With HSE12s, we obtain for FePd₂Zn [P4/mmm] a calculated bandgap of 0.00 eV.

With r2SCAN+D4, we obtain for a tellurium-on-antimony substitution (Te_{Sb}) (next to 4 Al) in GaAl₃Sb₄ [Amm2] (1/16 substitution) (remark: doubtful: it includes the strain energy of another functional's geometry) an energy of substitution of 0.58 eV.

With r²SCAN, we obtain for a bismuth-on-tantalum substitution (Bi_{Ta}) in HfZrTaS₆ [P3m1] (1/4 substitution) a density of states within about 0.4 eV of the Fermi energy of 0.194 states/eV per atom.

With DFT-LDA, we obtain for CaAuInGa [Cmc2₁] (remark: doubtful: it includes the strain energy of another functional's geometry) a heat of formation of -0.62 eV/atom.

Calculations on a (010)-oriented surface of TiBi₂ [Fddd] (10.1 Å thin film) with HISS yield a workfunction of 4.34 eV.

Calculations on a neutral native copper interstitial (Cuᵢ) in PdAu₃Cu₂In₃ [P6̄2m] (relative to the pure elements, supercell of 27 atoms) with r2SCAN+SOC (remark: doubtful: it includes the strain energy of another functional's geometry) yield an energy of formation of 0.41 eV.

With HISS, we obtain for a two-dimensional (2D) nanosheet of MgBi₂Te₄ [R3̄m] (1 monolayer) a calculated direct band gap of 2.052 eV and a m_h* (harmonic average over directions) of 0.409 m_0.

With GGA-PBEsol, we obtain for Pu₂SOF₂ [P4̄m2] a D_calc of 9.374 g/cm^3, a mean distance to the closest neighbouring atom of 2.535 Å, an O–neighbour distance averaged over the 4 closest atoms of 2.510 Å and a S–neighbour distance averaged over the 4 closest atoms of 2.510 Å.

Calculations on TiSn3SAsSe6 [Pm] (middle pair) with HISS yield a density of states within about 0.4 eV of the Fermi energy of 0.172 states/eV per atom.

Calculations on a (100)-oriented surface of LaRh₂B₂N [I4/mmm] (3.9 Å thin film) with PET-OMat-S (machine-learned potential) yield a surface formation energy of 1.54 J/m².

With r²SCAN, we obtain for a neutral vacancy on the platinum sublattice (V_{Pt}) in Ca₂Pt₃Zn [R3̄m] (24-atom supercell) an average outward movement of the atoms coordinating the defect site of -0.003 Å and a maximum host-atom displacement of 0.065 Å.

Calculations on a neutral vacancy on the boron sublattice (V_{B}) (5-fold site) in CsB₃H₈ [Cmcm] (72-atom supercell) with HSE (remark: doubtful) yield a calculated largest gap near E_F of 2.266 eV.

With HISS, we obtain for a (010)-oriented surface of AlSb [Cm] (8.0 Å thin film) (remark: doubtful) a density of states within about 0.2 eV of the Fermi energy of 0.111 states/eV per atom.

With rev-vdW-DF2, we obtain for LaPdIn₄Ga₂ [P4/mmm] a density of states within about 0.4 eV of the Fermi energy of 0.307 states/eV per atom.

With rMS-RPBEl, we obtain for Cu₂Au₇ [P3̄1m] a mean atomic volume of 16.0 Å3/atom.

Calculations on a neutral vacancy on the scandium sublattice (V_{Sc}) in ScIrCoB₂ [I4̄m2] (25-atom supercell) with OFR2 yield a density of states within about 0.4 eV of the Fermi energy of 0.480 states/eV per atom.